Calculations on ruthenium on the silicon site (RuSi) in zircon (ZrSiO₄) (1 in 8) with r²SCAN+D3(BJ)-ATM yield a total magnetic moment per cell of 2 μ_B and a largest on-site spin moment of 1.055 μ_B.